First-principles data

According to PBEsol, S randomly substituted for Si in TiSi2 [Fddd, orthorhombic] (11.9 defects per 100 lattice sites, i.e. 18% of the Si sublattice) has a typical nearest-neighbor distance d(S–S) of 2.92 Å, a typical distance d(S–Ti) to the closest Ti atom of 2.49 Å, a typical distance d(S–Si) to the closest Si atom of 2.49 Å, a typical nearest-neighbor distance d(Ti–Ti) of 3.10 Å, a typical distance d(Ti–Si) to the closest Si atom of 2.54 Å and a typical nearest-neighbor distance d(Si–Si) of 2.46 Å.